{"formula": "freestanding (01-12)-oriented α-Al2O3 (corundum structure, R-3c) film 8 cation layers thick", "case": "2 adsorbed H2O per face per 24 Å² surface unit cell, indices based on a 4.8 × 4.8 × 13.0 Å unit cell", "xc": "r2SCAN on r2SCAN+rVV10 geometries", "remark": "not checked against measurements", "energy above the bulk α polymorph (corundum, R-3c) plus free H2O at 0 K [meV per cation]": -56.8}